First-principles data

crystal	space group	system	method	remark	result
SnGe13	Imm2, orthorhombic	neutral Ge vacancy (site 3 of 7), supercell of 28 atoms	LDA	doubtful: a label or description may not fit the structure that was computed	density of states within about 0.4 eV of the Fermi level 0.230 states/eV per atom
MgGa2SnN4	I-42m	In substituting for Sn, 1 in 4	GGA-PBEsol	-	substitution energy 1.69 eV
La3Ru2Cu4	C2/m, monoclinic	(010) slab, 6.3 Å thick	GGA-PBEsol	-	surface energy 1.24 J/m²
Zr3HfTi2Ge2P	Amm2, orthorhombic	-	LAK	-	density of states within about 0.4 eV of the Fermi level 0.385 states/eV per atom